Simulation summary

CCSD(T)//ωB97X-D3(BJ) gives the gas-phase dissociative electron attachment e⁻ + CoFCl2 → CoCl2⁻ + F (remark: not checked against measurements) a thermochemical reaction threshold ΔE(0 K) of 0.41 eV.
r²SCAN-D4//ωB97X-D3(BJ) predicts that the gas-phase dissociative electron attachment e⁻ + MoCp(allyl)(CO) → Mo(allyl)(CO) + Cp⁻ (remark: not checked against measurements; a ground state's spin is unsure) has a thermochemical reaction threshold ΔE(0 K) of 2.61 eV.